First-principles data

solute Mn at the Σ11 (332) [1-10] symmetric tilt boundary of a bcc Mo bicrystal, 1.07 at/nm² of solute by r²SCAN (remark: this method missed its lab check) -> segregation energy at the most stable site, relative to the most stable site in bulk Mo (negative = bound) -0.51 eV